Calculated properties

a-InGaZnO4 at a low density of 4.75 g/cm³, O atom (bonded to 1 In and 3 Zn; 2.96 Å from the defect) at interstitial H (charge -1; as a hydroxyl; nearest metals Zn at 2.4 Å, In at 2.5 Å, Zn at 2.5 Å, Zn at 2.9 Å and Ga at 3.1 Å)
functional: DFT (r2SCAN)
remark: such values missed their lab check; a learned potential made the glass; metals trap two of the electrons, and in HSE06 such forms are almost never as stable as charge +1
nuclear quadrupole coupling constant C_Q of ¹⁷O: -1.50 MHz
quadrupole asymmetry parameter η: 0.25

a-In–Ga–Zn–O with cation ratio In:Ga:Zn = 2:1:1, O atom (neighbours Ga at 1.92 Å (which has 5 O), In at 2.02 Å (5 O), In at 2.03 Å (6 O); 3.75 Å from the defect) at an O vacancy (charge 0; the missing O was bonded to 2 In, 1 Ga and 1 Zn; nearest metals Zn at 1.4 Å, In at 2.3 Å, In at 2.4 Å, Ga at 2.4 Å and Zn at 3.5 Å)
functional: LAK on r2SCAN geometries
remark: such values missed their lab check; a learned potential made the glass; it may ionize in a larger cell
nuclear quadrupole coupling constant C_Q of ¹⁷O: 4.37 MHz
quadrupole asymmetry parameter η: 0.56

a-InZnO (In:Zn = 5:1), O atom (bonded to 4 In at 2.10 to 2.29 Å), defect-free, quenched sample 1
functional: r2SCAN with semicore states
remark: such values missed their lab check; a learned potential made the glass
nuclear quadrupole coupling constant C_Q of ¹⁷O: -2.00 MHz

a-In–Ga–Zn–O with cation ratio In:Ga:Zn = 4:2:3, O atom (bonded to 2 In and 1 Zn; 3.25 Å from the defect) at interstitial H (charge -1; as a hydroxyl; nearest metals Zn at 2.4 Å, Zn at 2.4 Å, Ga at 2.5 Å, Zn at 2.6 Å and Ga at 2.8 Å)
functional: LAK on r2SCAN geometries
remark: such values missed their lab check; a learned potential made the glass; it may ionize in a larger cell; metals trap two of the electrons, and in HSE06 such forms are almost never as stable as charge +1
nuclear quadrupole coupling constant C_Q of ¹⁷O: 3.64 MHz

amorphous In-Ga-Zn oxide (In:Ga:Zn = 1:1:4), O atom (bonded to 4 Zn; 3.42 Å from the defect) at interstitial H (charge +1; as a hydroxyl; nearest metals Zn at 2.5 Å, Zn at 2.5 Å, Zn at 2.6 Å, Zn at 2.7 Å and Ga at 3.2 Å)
functional: DFT (r2SCAN)
remark: such values missed their lab check; a learned potential made the glass
nuclear quadrupole coupling constant C_Q of ¹⁷O: 2.46 MHz
quadrupole asymmetry parameter η: 0.88

a-In–Ga–Zn–O with cation ratio In:Ga:Zn = 2:1:2, O atom (bonded to 1 In, 1 Ga and 1 Zn; 3.77 Å from the defect) at interstitial H (charge +1; as a hydroxyl; nearest metals Zn at 2.4 Å, In at 2.5 Å, Ga at 2.5 Å, Ga at 2.5 Å and Zn at 2.6 Å)
functional: LAK on r2SCAN geometries
remark: such values missed their lab check; a learned potential made the glass
nuclear quadrupole coupling constant C_Q of ¹⁷O: 4.31 MHz

a-In–Ga–Zn–O with cation ratio In:Ga:Zn = 1:3:2, O atom (bonded to 1 In, 1 Ga and 1 Zn; to 1 In, 2 Ga and 1 Zn without the defect; 3.15 Å from the defect) at an O vacancy holding one H (charge -1; as H on metal; the missing O was bonded to 1 In, 1 Ga and 1 Zn; nearest metals Zn at 1.5 Å, Ga at 1.6 Å, In at 2.4 Å, Ga at 3.1 Å and Zn at 3.3 Å)
functional: DFT (r2SCAN)
remark: such values missed their lab check; a learned potential made the glass; the structure isn't a minimum in HSE06; metals trap two of the electrons, and in HSE06 such forms are almost never as stable as charge +1
nuclear quadrupole coupling constant C_Q of ¹⁷O: -3.17 MHz
quadrupole asymmetry parameter η: 0.26

a-In–Ga–Zn–O with cation ratio In:Ga:Zn = 10:1:1, O atom (bonded to 3 In; 3.29 Å from the defect) at an O vacancy (charge +2; the missing O was bonded to 4 In; nearest metals In at 2.1 Å, In at 2.3 Å, In at 2.7 Å, In at 2.9 Å and In at 3.2 Å)
functional: LAK on r2SCAN geometries
remark: such values missed their lab check; a learned potential made the glass
nuclear quadrupole coupling constant C_Q of ¹⁷O: 3.93 MHz

amorphous In-Ga-Zn oxide (In:Ga:Zn = 1:1:2), O atom (neighbours Ga at 1.89 Å (which has 4 O), Zn at 1.97 Å (4 O), Zn at 2.01 Å (4 O), Zn at 2.04 Å (4 O); 2.21 Å from the defect) at an O vacancy (charge +2; the missing O was bonded to 2 Ga and 1 Zn; nearest metals Ga at 1.7 Å, Zn at 1.9 Å, Ga at 1.9 Å, Zn at 3.3 Å and In at 3.3 Å)
functional: HSE06 on r2SCAN geometries
remark: such values missed their lab check; a learned potential made the glass; the structure isn't a minimum in HSE06; includes a lasting rearrangement of the glass
nuclear quadrupole coupling constant C_Q of ¹⁷O: 2.55 MHz
quadrupole asymmetry parameter η: 0.55

amorphous In-Ga oxide (In:Ga = 3:1), O atom (bonded to 3 In and 1 Ga at 1.90 to 2.30 Å), defect-free, quenched sample 2
functional: r2SCAN with semicore states
remark: such values missed their lab check; a learned potential made the glass; the sign means little, as η is near 1
nuclear quadrupole coupling constant C_Q of ¹⁷O: -2.01 MHz

a-In–Ga–Zn–O with cation ratio In:Ga:Zn = 3:1:2, O atom (of a hydroxyl; neighbours Ga at 1.92 Å (which has 5 O), Zn at 2.07 Å (4 O), In at 2.52 Å (5 O); H at 0.992 Å; 0.99 Å from the defect) at interstitial H (charge +1; as a hydroxyl; nearest metals Zn at 2.3 Å, Ga at 2.4 Å, Zn at 2.7 Å, In at 2.8 Å and Ga at 2.9 Å)
functional: DFT (r2SCAN)
remark: such values missed their lab check; a learned potential made the glass
nuclear quadrupole coupling constant C_Q of ¹⁷O: -5.08 MHz
quadrupole asymmetry parameter η: 0.52

a-In–Ga–Zn–O with cation ratio In:Ga:Zn = 1:2:1, O atom (bonded to 2 In and 1 Ga at 1.83 to 2.27 Å), defect-free, quenched sample 3
functional: LAK on r2SCAN geometries
remark: such values missed their lab check; a learned potential made the glass
nuclear quadrupole coupling constant C_Q of ¹⁷O: 3.70 MHz

amorphous Ga-Zn oxide (Ga:Zn = 5:1), O atom (bonded to 2 Ga and 1 Zn; 3.34 Å from the defect) at interstitial H (charge +1; as a hydroxyl; nearest metals Ga at 2.3 Å, Ga at 2.4 Å, Ga at 2.5 Å, Ga at 2.5 Å and Ga at 3.1 Å)
functional: LAK on r2SCAN geometries
remark: such values missed their lab check; a learned potential made the glass
nuclear quadrupole coupling constant C_Q of ¹⁷O: 4.82 MHz

amorphous Ga-Zn oxide (Ga:Zn = 2:1), O atom (of a hydroxyl; neighbours Zn at 1.94 Å (which has 4 O), Zn at 2.03 Å (3 O), Zn at 2.10 Å (4 O); H at 0.984 Å; 0.98 Å from the defect) at interstitial H (charge -1; as a hydroxyl; nearest metals Zn at 2.6 Å, Zn at 2.6 Å, Zn at 2.6 Å, Zn at 2.7 Å and Zn at 2.7 Å)
functional: DFT (r2SCAN)
remark: such values missed their lab check; a learned potential made the glass; metals trap two of the electrons, and in HSE06 such forms are almost never as stable as charge +1; includes a lasting rearrangement of the glass
nuclear quadrupole coupling constant C_Q of ¹⁷O: -5.91 MHz
quadrupole asymmetry parameter η: 0.28

a-GaZnO (Ga:Zn = 1:5), O atom (bonded to 4 Zn at 1.89 to 1.98 Å), defect-free, quenched sample 2
functional: DFT (r2SCAN)
remark: such values missed their lab check; a learned potential made the glass
nuclear quadrupole coupling constant C_Q of ¹⁷O: -1.63 MHz
quadrupole asymmetry parameter η: 0.56

a-In–Ga–Zn–O with cation ratio In:Ga:Zn = 4:1:1, O atom (bonded to 2 In and 1 Ga; 3.56 Å from the defect) at an O vacancy holding one H (charge +1; as H on metal; the missing O was bonded to 2 In and 1 Ga; nearest metals In at 2.0 Å, In at 2.2 Å, Ga at 2.9 Å, In at 3.3 Å and In at 3.9 Å)
functional: DFT (r2SCAN)
remark: such values missed their lab check; a learned potential made the glass; includes a lasting rearrangement of the glass
nuclear quadrupole coupling constant C_Q of ¹⁷O: 4.73 MHz
quadrupole asymmetry parameter η: 0.81